Computed values

HSE06 predicts that monoclinic Cs2Cd2SPo2 (space group C2/m) (+3% uniaxial strain along [001]) has a calculated direct gap E_g,dir of 1.707 eV, an E_strained − E_unstrained of 1.525 meV atom⁻¹ and a uniaxial stress (+ tensile, − compressive) of 0.420 GPa.
PBEsol gives tetragonal KMg4Sb3 (space group P4/mmm) a hole conductivity effective mass (directional harmonic mean) of 0.442 mₑ, a Voigt–Reuss–Hill shear modulus of 8.15 GPa, an E_VRH of 21.91 GPa, a C11 of 61.61 GPa and a C12 of 9.64 GPa.
HSE06 gives RbCuTe (space group P-6m2) (on the lattice of KCuTe) a calculated direct gap E_g,dir of 1.908 eV.
r²SCAN predicts that GaAlInB2N5 (space group Cm) (-1.6% biaxial strain in the (001) plane) has a unit-cell edge length a of 15.24 Å, a unit-cell edge length b of 2.900 Å, a unit-cell edge length c of 4.346 Å, a calculated density of 5.450 g/cm^3, an average nearest-neighbour interatomic distance of 1.701 Å and a shortest Al–neighbor distance in the first coordination shell of 1.861 Å.